Calculated properties

## amorphous SiO2 slab bearing 4.1 OH per square nanometer of surface, band of the O-C stretch of CH3 bonded to O (mixed with the Si-O stretch of O bonded to C and Si; the higher in wavenumber of 2 such; one mode per cell) at the reacting site after the step O-H* + SiPh(OMe)3 → O-SiPh(OMe)2* + MeOH, cell area 1.5 nm²
r²SCAN+rVV10 results
remark: such values missed their lab check in r2SCAN+rVV10; one small patch, and a learned potential made the glass; the product may have lower forms
harmonic normal-mode frequency: 1106 1/cm